Computed values

Formula, Space group, System, Functional, Calculated E_gap [eV]
Cs3F4Tl, No. 160, -, hybrid DFT (HSE06), 5.21
RuTa5, No. 12, "-1.5% (001) biaxial strain, out-of-plane dimension fixed", DFT (r2SCAN), 0.00